Simulation summary

crystal & system & method & remark & S-H bond distance [Å] & S-C bond distance [Å] & shortest S–Mo_surf bond distance [Å] & maximum bond length r$_{max}$(S–Mo_surf) [Å] & z coordinate relative to the highest non-hydrogen atom of the slab without adsorbate [Å] \\
\hline
Mo(110) (clean surface) & S atom (bonded to H and C, and to 2 Mo of the surface) of intact adsorbed BuSH, at a coverage of 0.89/nm² & r²SCAN+rVV10 & at best metastable, as a reacted form is lower & 1.36 & 1.85 & 2.42 & 2.45 & 2.1 \\